Cu2 Mg1 S2 Se1 in P3m1
functional: DFT (PBE)
ρ: 3.994 g/cm^3
mean NN distance: 2.341 Å
lattice constant a: 3.860 Å
unit cell dimension c: 9.489 Å
mean Cu-site bond distance (CN = 4): 2.317 Å

Pb3HfZrNbO9 in P3m1
functional: DFT (PBEsol)
ρ: 8.981 g/cm^3
mean NN distance: 2.126 Å
lattice constant a: 5.806 Å
unit cell dimension c: 7.145 Å
mean Nb-site bond distance (CN = 6): 2.013 Å

Au2 Ge1 S3 in Imm2
functional: DFT (PBEsol)
ρ: 7.290 g/cm^3
mean NN distance: 2.319 Å
lattice constant a: 4.060 Å
unit-cell parameter b: 11.37 Å
unit cell dimension c: 5.553 Å
minimum nearest-neighbour distance for Au: 2.387 Å

germanium antimonide in Fm-3m
functional: DFT (PBEsol)
ρ: 6.884 g/cm^3
mean NN distance: 2.862 Å
lattice constant a: 5.724 Å
mean Ge-site bond distance (CN = 6): 2.862 Å

silver
functional: r2SCAN meta-GGA
ρ: 10.34 g/cm^3
mean NN distance: 2.904 Å
lattice constant a: 4.107 Å
minimum nearest-neighbour distance for Ag: 2.904 Å
expt.: density 10.49 g/cm³ (cubic), a = 4.09 Å (fcc, 300 K, derived from recommended density)

Hf2ZrGeO8 in Amm2
functional: DFT-LDA
ρ: 8.586 g/cm^3
mean NN distance: 1.949 Å
lattice constant a: 3.539 Å
unit-cell parameter b: 6.829 Å
unit cell dimension c: 10.38 Å
mean Ge-site bond distance (CN = 4): 1.892 Å

Ag1 Au1 Pd1 Sn1 in P3m1
functional: DFT (PBEsol)
ρ: 10.85 g/cm^3
mean NN distance: 2.707 Å
lattice constant a: 4.130 Å
unit cell dimension c: 5.491 Å
mean Ag-site bond distance (CN = 8): 2.771 Å

Hf2 O9 Sr3 Zr1 in P4/mmm
functional: DFT (PBEsol)
ρ: 6.798 g/cm^3
mean NN distance: 2.225 Å
lattice constant a: 4.114 Å
unit cell dimension c: 12.34 Å
mean Sr-site bond distance (CN = 12): 2.909 Å